First-principles data

r2SCAN gives tetragonal In4Sb2AsP [P-42m, No. 111] (remark: doubtful: it includes the strain energy of another functional's geometry) a ΔH_mix relative to In4Sb3As (P-43m) and In4AsP3 (P-43m) of 27.55 meV/atom.

LDA predicts that In4SbAsP2 [P-42m] (remark: doubtful: it includes the strain energy of another functional's geometry) has a ΔH_mix relative to In4Sb3As (P-43m) and In4AsP3 (P-43m) of 26.95 meV/atom.